Calculations on TaV5W6 (Immm) with r²SCAN yield an interband ε2 at 0.5 eV of 38, an interband ε2 at 0.75 eV of 26, an interband ε2 at 1 eV of 25, an interband ε2 at 1.25 eV of 23, an interband ε2 at 1.5 eV of 24 and an interband ε2 at 2 eV of 24.
With r²SCAN, we obtain for NbFe2Ni (P4/mmm, #123) a principal EFG component Vzz at the Nb site of -0.17 ×10²¹ V/m², a Nb-site field-gradient asymmetry parameter of 0.00, an absolute value of the nuclear quadrupole coupling constant of niobium of 1.33 MHz, a highest pure quadrupole resonance frequency of niobium of 0.221 MHz, a principal EFG component Vzz at the Fe site of -2.74 ×10²¹ V/m² and a Fe-site field-gradient asymmetry parameter of 0.29.
Calculations on Hg2TeBr3 (P2_1/c, #14) with r²SCAN+rVV10 yield a hole DOS effective mass of 4.4 m_e, an effective density of states for holes at T = 300 K of 2.3e+20 cm^-3 and an E(VB) − E(VB−1) of 0.00 eV.
With r²SCAN, we obtain for NdSiBO5 (P3_1, #144) a mh* (∥ c) of 0.90 m_e.